Task: estimate the DFT-HSE06 result for Cu3AsS4 in I-42m.
Answer: magnetization M 0.00 Bohr magnetons per atom

Q: What does r²SCAN+rVV10 give for (PH<sub>4</sub>)(PF<sub>3</sub>)<sub>2</sub>(PO<sub>2</sub>F<sub>2</sub>) in P2?
A: The magnetization M is 0.00 Bohr magnetons per atom.

Task: estimate the DFT-r2SCAN result for L21 Ru<sub>2</sub>CrSi.
Answer: magnetization M 0.00 Bohr magnetons per atom

Task: estimate the DFT-r2SCAN result for CaCo3O6 in Cm (remark: the magnetic order is undecided).
Answer: magnetization M 0.00 Bohr magnetons per atom

Q: What does DFT-PBE give for NaMnO2 in Pmmn?
A: The magnetization M is 0.00 Bohr magnetons per atom.

Q: What does DFT-r2SCAN give for K<sub>2</sub>RuO<sub>3</sub> in Cmcm?
A: The magnetization M is 0.00 Bohr magnetons per atom.

Task: estimate the DFT-r2SCAN result for K<sub>3</sub>Au<sub>5</sub>Pb in Imma.
Answer: magnetization M 0.00 Bohr magnetons per atom

Task: estimate the r²SCAN+rVV10 result for BaAg2O4 in P42/mmc.
Answer: magnetization M 0.00 Bohr magnetons per atom

Q: What does DFT-PBE give for WNiSi in Cmcm?
A: The magnetization M is 0.00 Bohr magnetons per atom.

Q: What does r²SCAN+rVV10 give for Hf<sub>2</sub>NS<sub>2</sub> in P-3m1?
A: The magnetization M is 0.00 Bohr magnetons per atom.

Q: What does r²SCAN+U give for Fe<sub>2</sub>O<sub>3</sub> (ferric oxide) in C2?
A: The magnetization M is 0.00 Bohr magnetons per atom.
Measurements on Fe2O3 (γ) find a saturation moment per atom of 0.48 μB (0 K).

Q: What does r²SCAN+rVV10 give for Rb<sub>2</sub>Ac<sub>3</sub>AsS<sub>4</sub> in R-3m?
A: The magnetization M is 0.00 Bohr magnetons per atom.

Q: What does DFT-PBE give for huntite-type erbium iron borate in R32 (remark: 4f moments left out)?
A: The magnetization M is 0.00 Bohr magnetons per atom.

Q: What does r²SCAN+U give for AgNiMoF6 in R3?
A: The magnetization M is 0.56 Bohr magnetons per atom.

Q: What does DFT-r2SCAN give for AgReO<sub>4</sub> (silver perrhenate) in C2/m?
A: The magnetization M is 0.00 Bohr magnetons per atom.

Task: estimate the r²SCAN+U result for Na<sub>2</sub>Co<sub>5</sub>O<sub>10</sub> in C2/m.
Answer: magnetization M 0.00 Bohr magnetons per atom